Computed values

Within r2SCAN, V2MnMo (P4/mmm) (remark: doubtful) is found to have an E_mix (ref. VMo and VMn, both Pm-3m) of 67.74 meV/atom.